hydroxylated m-HfO₂(1̄11) (2.3 terminal OH/nm², 2.3 bridging OH/nm²), MoO2Cl2 adsorbed on a full inhibitor layer of aniline (bound by aniline + OH* → C6H6N* + H2O; 4.6 per nm²), less one molecule per cell,, 1.31 nm² cell by r²SCAN+rVV10 → shortest distance from the molecule's O to the surface's Hf 2.20 Å, shortest distance from the molecule's Mo to the surface's O 2.23 Å, height of the precursor's Mo above the undisturbed layer's top heavy atom -2.2 Å, net Bader charge of the adsorbed molecule -0.23 e